Calculated properties

compound	symmetry	case	theory	remark	result
Cu$_2$O(100) with 5.6 bridging OH/nm² (model of native copper oxide)	-	reaction O-[C6H11]* + Hf(NMe2)4 → O-Hf(NMe2)3* + [C6H11]NMe2 (Hf(NMe2)4 = tetrakis(dimethylamido)hafnium) at a full inhibitor layer of 3-hexyne (bound by hexyne + H* → C6H11*; 2.8 per nm²), 1.43 nm² cell	r2SCAN+rVV10	not checked against measurements	reaction energy (from the separated reactants to the adsorbed products) 1.99 eV; reaction energy (from the separated reactants to the separated products) -0.67 eV
monoclinic (P21/c) Hf0.5Zr0.5O2 with Ca on 3.12% of the cation sites and compensating vacancies on 1.56% of the O sites	-	clamped to the polar phase's (111) plane at +1% biaxial strain, in its own lowest orientation, one quasi-random Zr16Hf15CaO63 cell	r2SCAN+rVV10	-	density 8.082 g/cm³; effective polar phonon frequency 340 cm-1
interstitial O in a non-crystalline In-Ga-Zn mixed oxide (In:Ga:Zn = 4:2:3 by moles of metal)	-	at a site where it rests at charge 0 as a peroxide ion, with O bonded to Ga at 1.96 Å, In at 2.19 Å, and O bonded to In at 2.09 Å, Zn at 2.19 Å, In at 2.64 Å	HISS	a learned potential made the glass; not checked against measurements, and a related check on crystals missed; one site in one model; includes a lasting rearrangement of the glass	transition level below conduction band (0/-2) 1.43 eV; transition level above valence band (0/-2) 1.88 eV
non-crystalline Ga-Zn oxide of metal composition Ga:Zn = 5:1	-	O atom (bonded to 3 Ga; 3.94 Å from the defect) at an O vacancy holding one H (charge +1; as H on metal; the missing O was bonded to 3 Ga; nearest metals Ga at 1.7 Å, Ga at 1.8 Å, Ga at 2.2 Å, Ga at 3.5 Å and Ga at 3.5 Å)	LAK on r2SCAN geometries	such values missed their lab check; a learned potential made the glass	quadrupole coupling C_Q of ¹⁷O 4.56 MHz
amorphous SiO$_2$ surface bearing 4.1 OH groups per nm²	-	reaction O-H* + Mo(PhEt)2 → O-Mo(PhEt)(PhEt·H)* (Mo(PhEt)2 = bis(ethylbenzene)molybdenum) at a full inhibitor layer of butylphosphonic acid (bound by BuPO3H2 + OH* → PC4H10O3* + H2O; 3.4 per nm²), less one molecule per cell,, 1.45 nm² cell	r2SCAN+rVV10	not checked against measurements; a spectator ligand has slipped on or left its metal; an unconfirmed saddle; one patch of a glass that a learned potential made; the slab has a lower form	transition-state energy (relative to the separated reactants) 2.09 eV; activation barrier (from the adsorbed state) 2.85 eV; shift of the transition-state energy by the inhibitor (inhibited less uninhibited surface, each at its best site) 2.18 eV
Si2ON2	Cmc21	Ta on Si's site, with the pure elements as reservoirs	r2SCAN with HSE06 band edges	not converged with the cell's size; not checked against measurements	formation energy with Fermi level in mid gap 2.41 eV; most stable charge with Fermi level in mid gap 1 e
gaseous IrCl(CO)3⁻	-	doublet, anion of: tricarbonylchloroiridium	ωB97X-D3(BJ)	-	lowest Hirshfeld spin population on one carbonyl ligand 0.11; highest Hirshfeld spin population on one carbonyl ligand 0.32
gas-phase reaction GaCl2(NHiPr) → GaCl2(NH2) + propene	-	-	r2SCAN-D4//PBE0-D3(BJ)	not checked against measurements; the program warned about an electronic state	activation enthalpy at 298 K (one step) 273.6 kJ/mol